Computed values

formula & functional & remark & E_segr vs the same defect in bulk NiSi2 (<0 = bound) [eV] \\
\hline
diffusion of the Si vacancy along the Σ5 (210)[001] symmetric tilt grain boundary in fluorite NiSi2 & GGA-PBEsol & not checked against measurements & -0.04 \\